First-principles data

## tetragonal Ga2 N1 Ti5 in I4/mmm, #139
DFT-r2SCAN results
volumetric mass density: 5.61 g cm⁻³
E_compound − E_competing phases: 128 meV per atom
cohesive energy of the solid: 5.02 eV atom⁻¹
total density of states (TDOS) at E_F: 0.47 per eV per atom